Simulation summary

* HfPdO2 (R-3m): DFT (r2SCAN) crystallographic density Dx 9.27 g cm⁻³, energy relative to the most stable decomposition products 574 meV per atom, cohesion energy 6.31 eV per atom
* Mo3GaN5 (Cm): DFT (r2SCAN) crystallographic density Dx 7.61 g cm⁻³, energy relative to the most stable decomposition products 83 meV per atom, cohesion energy 5.35 eV per atom, DOS at the Fermi level 0.08 per eV per atom
* Li4O (Pmmn): DFT (r2SCAN) crystallographic density Dx 1.07 g cm⁻³, cohesion energy 3.01 eV per atom, DOS at the Fermi level 0.19 per eV per atom
* Fe2YSiC (Cmcm): DFT (r2SCAN) crystallographic density Dx 5.89 g cm⁻³, energy relative to the most stable decomposition products -12 meV per atom, cohesion energy 5.59 eV per atom, DOS at the Fermi level 0.35 per eV per atom
* ordered Ga0.5Al1.5O3 (I41/amd): r²SCAN+rVV10 crystallographic density Dx 4.43 g cm⁻³, energy relative to the most stable decomposition products 3 meV per atom, cohesion energy 6.20 eV per atom
* Mo2SnBa2N4 (P1): DFT (r2SCAN) crystallographic density Dx 5.74 g cm⁻³, energy relative to the most stable decomposition products 72 meV per atom, cohesion energy 4.95 eV per atom, DOS at the Fermi level 0.31 per eV per atom
* Zn2CuRh (Fm-3m): DFT (r2SCAN) crystallographic density Dx 9.56 g cm⁻³, energy relative to the most stable decomposition products 52 meV per atom, cohesion energy 3.38 eV per atom, DOS at the Fermi level 0.39 per eV per atom
* LaAgMgSe3 (Pmmn): r²SCAN+rVV10 crystallographic density Dx 5.35 g cm⁻³, energy relative to the most stable decomposition products 72 meV per atom, cohesion energy 4.33 eV per atom
* IrScFe2O6 (P-3m1): DFT (r2SCAN) crystallographic density Dx 6.69 g cm⁻³, energy relative to the most stable decomposition products 103 meV per atom, cohesion energy 5.67 eV per atom
* chalcopyrite MgSnAs2 (I-42d): r²SCAN+rVV10 crystallographic density Dx 4.45 g cm⁻³, energy relative to the most stable decomposition products -23 meV per atom, cohesion energy 3.24 eV per atom
* ZrSc2O5 (Cmcm): DFT (r2SCAN) crystallographic density Dx 4.01 g cm⁻³, energy relative to the most stable decomposition products 20 meV per atom, cohesion energy 7.29 eV per atom
* SnHgGeAs2 (Imma): r²SCAN+rVV10 crystallographic density Dx 6.60 g cm⁻³, energy relative to the most stable decomposition products 112 meV per atom, cohesion energy 2.83 eV per atom, DOS at the Fermi level 0.16 per eV per atom
* CrAg2Si (P4/nmm): DFT (r2SCAN) crystallographic density Dx 8.38 g cm⁻³, energy relative to the most stable decomposition products 57 meV per atom, cohesion energy 3.54 eV per atom, DOS at the Fermi level 0.35 per eV per atom
* PdOsLu (P1): DFT (r2SCAN) crystallographic density Dx 14.64 g cm⁻³, energy relative to the most stable decomposition products 145 meV per atom, cohesion energy 6.05 eV per atom, DOS at the Fermi level 0.60 per eV per atom
* AuSbF2 (Cmcm): r²SCAN+rVV10 crystallographic density Dx 7.52 g cm⁻³, energy relative to the most stable decomposition products 242 meV per atom, cohesion energy 3.53 eV per atom
* BeScLiP2 (P3m1): DFT (r2SCAN) crystallographic density Dx 2.66 g cm⁻³, energy relative to the most stable decomposition products 94 meV per atom, cohesion energy 4.22 eV per atom
* Si3B22C4 (P1): DFT (r2SCAN) crystallographic density Dx 2.58 g cm⁻³, energy relative to the most stable decomposition products 52 meV per atom, cohesion energy 6.28 eV per atom
* AlBN2 (P21): DFT (r2SCAN) crystallographic density Dx 3.04 g cm⁻³, energy relative to the most stable decomposition products 151 meV per atom, cohesion energy 6.19 eV per atom
* ScPdTe3 (R-3): r²SCAN+rVV10 crystallographic density Dx 6.63 g cm⁻³, energy relative to the most stable decomposition products 161 meV per atom, cohesion energy 3.97 eV per atom, DOS at the Fermi level 0.71 per eV per atom
* CuCdSbSe3 (P213): r²SCAN+rVV10 crystallographic density Dx 5.31 g cm⁻³, cohesion energy 3.00 eV per atom
* silica (SiO2) (Pnma): DFT (r2SCAN) crystallographic density Dx 2.88 g cm⁻³, energy relative to the most stable decomposition products 183 meV per atom, cohesion energy 6.29 eV per atom [measured: SiO2 (hexagonal): density 2650 kg/m³ (298 K); SiO2 (α-quartz, P3221): cohesive energy 1859 kJ/mol (298 K, enthalpy of atomisation from thermochemical data)]
* germanium disulfide (GeS2) (Cmcm): DFT (r2SCAN) crystallographic density Dx 3.74 g cm⁻³, energy relative to the most stable decomposition products 259 meV per atom, cohesion energy 3.41 eV per atom, DOS at the Fermi level 0.21 per eV per atom [measured: GeS2 (orthorhombic, Fdd2): density 2.94 g/cm³ (287 K); GeS2 (phase not stated): cohesive energy 3.63 eV per atom (heats of formation)]
* Sn3CuFe2Hf3 (P-62m): DFT-PBEsol crystallographic density Dx 11.39 g cm⁻³, energy relative to the most stable decomposition products 49 meV per atom, DOS at the Fermi level 0.45 per eV per atom
* Fe2(SO4)2(OH)2·7H2O (P1): r²SCAN+U+rVV10 crystallographic density Dx 2.36 g cm⁻³, energy relative to the most stable decomposition products 11 meV per atom [measured: Fe2(OH)2(SO4)2(H2O)7 (hohmannite, P-1): density 2.28 g/cm³ (X-ray cell)]